First-principles data

## Ti₃S₅Se, sheet
DFT-r2SCAN results
remark: doubtful: the gap is so narrow that the bands may be crossed or inverted
theoretical band gap: 0.14 eV

## Pb₃Ti₂SnO₉ in P4mm, #99
DFT-PBE results
electron effective mass: 0.78 m_e

## BiScSTe₂, sheet
DFT-r2SCAN results
theoretical smallest direct gap: 1.166 eV

## Au₃In₂ in P3̄m1, #164
vdW-DF-cx results
density of states within about 0.2 eV of the Fermi level: 0.291 states/eV per atom